First-principles data

According to PBEsol + defect scattering theory, N at a vacancy of Pt near Pt on Si's site in platinum silicide (PtSi) (No. 62) (remark: not checked against measurements; the crystal distorts easily, so it may depend on the cell; may depend on the cell's size) has a Δρ0,avg/c in the dilute limit of 59.6 μΩ cm per at.%, a dilute-limit defect resistivity per at.% for current along a of 55.0 μΩ cm per at.%, a dilute-limit defect resistivity per at.% for current along b of 55.7 μΩ cm per at.% and a c-axis residual resistivity per atomic percent in the dilute limit of 68.1 μΩ cm per at.%.
At the PBEsol + defect scattering theory level, V_Al-Oᵢ in Al₆Re (No. 63) (Al vacancy at Wyckoff 8e) (remark: not checked against measurements; only the initial slope, as a whole at.% may add far less; probably only metastable against splitting into two defects) shows a Δρ0,avg/c in the dilute limit of 61.3 μΩ cm per at.%.
According to r2SCAN + defect scattering theory, one extra Si atom in palladium monosilicide (PdSi) (No. 62) (Pd-site kick-out, with the displaced Pd kept in the cell) (remark: not checked against measurements; less reliable, as a host atom has left its site) has a Δρ0,avg/c in the dilute limit of 38.1 μΩ cm per at.%, a dilute-limit defect resistivity per at.% for current along a of 27.0 μΩ cm per at.%, a dilute-limit defect resistivity per at.% for current along b of 38.9 μΩ cm per at.% and a c-axis residual resistivity per atomic percent in the dilute limit of 48.5 μΩ cm per at.%.
At the PBEsol + defect scattering theory level, the C_Al-derived rearranged defect in nickel monoaluminide (NiAl) (No. 221) (remark: not checked against measurements; a host atom left its site as it relaxed) shows a specific residual resistivity (dilute limit) of 11.2 μΩ cm per at.%.
According to PBEsol + defect scattering theory, off-center N on Si's site in Ru2Si (Pnma) (remark: not checked against measurements) has a Δρ0,avg/c in the dilute limit of 27.4 μΩ cm per at.%.
At the RPBE + defect scattering theory level, V_Al-Oᵢ in Al₅Mo (No. 167) (vacancy on the 12c Al site, in a hole beside the vacant site) (remark: not checked against measurements) shows a Δρ0,avg/c in the dilute limit of 28.5 μΩ cm per at.%.